GGA-PBEsol gives Ba$_{2}$CaMgZn$_{2}$Se$_{6}$ in #12 (remark: doubtful: the cell and its end members may not have kept one structure) an enthalpy of mixing ΔH$_{mix}$ from the Cmcm end members BaCaZnSe$_{3}$ and BaMgZnSe$_{3}$ of -0.433 meV atom⁻¹.